Computed values

r²SCAN+rVV10 run on 4H-SiC(112̄0) with 0.9 HBr nm⁻² adsorbed on the initially clean surface, cell area 1.07 nm² (remark: from a provisional projection) finished: mean ICOHP of the intact back bonds to C before the modification (surface Si bonded to 1 Br of the added atoms) = -8.46 eV, mean ICOHP of the intact back bonds to C after the modification (surface Si bonded to 1 Br of the added atoms) = -7.21 eV